Crystal	Case	Method	Remark	Electron affinity [eV]
manganese bismuth telluride (MnBi2Te4)	nanosheet	HSE03	-	3.8
tin disulfide	nanosheet, bilayer, one layer rotated by 180°, S over deeper-lying S	r2SCAN+D3(BJ)	-	5.2
GaInSSe	nanosheet, parallel-stacked bilayer, Se on top of In	PBE+rVV10L	doubtful	5.0
PtSSe	nanosheet, parallel-stacked bilayer, Se on top of S	LDA	doubtful	5.5
indium monosulfide	nanosheet, bilayer, 0° twist, S at the hollow site	LDA	-	5.1
WS2	sheet, two layers, turned 180°, S over a hollow	PBE+D3(BJ)	-	3.8
Bi2SeTe2	nanosheet, 180°-twisted bilayer, Te-on-Se stacking	HSEsol	doubtful	5.3
tin zinc telluride (SnZnTe2)	nanosheet, double layer, interlayer rotation 180°, Te–Te eclipsed across the interface	PBE+D3(BJ)	doubtful	5.3
MoSTe	nanosheet	r2SCAN+rVV10	doubtful	3.3
SnSSe	nanosheet, double layer, interlayer rotation 180°, S–S eclipsed across the interface	HSE03	doubtful	5.0
Hf2N2IBr	nanosheet, 180°-twisted bilayer, I-on-Hf stacking	PBE+D3(BJ)	doubtful	4.7
InSbTe3	nanosheet	PBE+D3	doubtful	4.3
InSbSe2Te	nanosheet, 180°-twisted bilayer, Te-on-Se stacking	r2SCAN	doubtful	5.8
InGaSeTe	sheet	PBE0@PBE	doubtful	3.9
WSeTe	nanosheet	rVV10	doubtful	3.4
BiSbTe3	sheet, two layers, turned 180°, Te over a deeper Te	HSE06	doubtful	4.2
Tl2O	sheet, two layers, turned 180°, Tl over a deeper Tl	PBE+D3(BJ)	-	3.8
MoTe2	sheet, two layers, parallel, Te over Te	HSE06@PBE	doubtful: the step to a band edge, which was taken from another method's bands, may not hold here	3.5
germanium carbide	nanosheet, bilayer, 0° twist, C at the hollow site	revTPSS	doubtful	3.1
BiSbSe3	sheet, two layers, turned 180°, Se over Se	PBEsol+D3	doubtful	5.0
MoSeTe	sheet, two layers, parallel, Te over Se	LDA	doubtful	5.0
zirconium disulfide	nanosheet, untwisted bilayer, S over a subsurface S site of the other layer	LDA+SOC	-	5.6
ordered In0.5Ga0.5Te	nanosheet, parallel-stacked bilayer, Te on top of Ga	PBE+D3(BJ)	doubtful	4.0
Bi2Te2S	nanosheet, double layer, interlayer rotation 180°, Te–Te eclipsed across the interface	HSE06@PBE	-	4.3